Within r2SCAN-L, yttrium indium nitride (YIn4N5) (I-4m2) is found to have a formation energy of -0.38 eV/atom. the Ti-Pt-Cu compound Ti4PtCu (P4/mmm) was studied in r2SCAN meta-GGA, where its formation energy equals -0.42 eV/atom. ordered In0.5Ga0.5Sb (Cm) was studied in DFT (PBEsol), where its formation energy equals -0.08 eV/atom. Bi4S3SeTe2 (R3m) was studied in r2SCAN+rVV10, where its formation energy equals -0.38 eV/atom. Within DFT-LDA, CdMg2S2Te3Zn2 (Cm) (remark: doubtful: it includes the strain energy of another functional's geometry) is found to have a formation energy of -0.71 eV/atom. Within HSE06 hybrid DFT, the Co-In-Cu compound CoIn2Cu (P4/mmm) (remark: not the ground state; doubtful: it relaxed to a cell whose proportions differ from the given one's by over 8%) is found to have a formation energy of 0.04 eV/atom. C4NbSi2Ta (P3m1) was studied in DFT (PBEsol), where its formation energy equals 0.03 eV/atom. Within HSE06 hybrid DFT, PbSbO2Br (P21/m) is found to have a formation energy of -1.21 eV/atom. Within PET-OMat-S (machine-learned potential), Bi4GaIn5N2 (C2) is found to have a formation energy of 0.14 eV/atom. Within AM05, zirconium tantalum oxide (ZrTa3O6) (R-3) (remark: doubtful: it includes the strain energy of another functional's geometry) is found to have a formation energy of -2.70 eV/atom. MgInAlTe4 (I-4) was studied in DFT (PBEsol), where its formation energy equals -0.48 eV/atom. Within r2SCAN meta-GGA, strontium antimonide (SrSb3) (C2/m) is found to have a formation energy of -0.54 eV/atom.